First-principles data

| formula | theory | work of separation W_sep [J m-2] | shortest nearest-neighbor distance across the interface [Å] | dipole-induced potential shift at the interface [eV] |
|---|---|---|---|---|
| I4/mmm SnF4(001) on P63/mmc WSe2(0001), fit 2 | r2SCAN+rVV10 | 0.240 | 3.01 | 1.98 |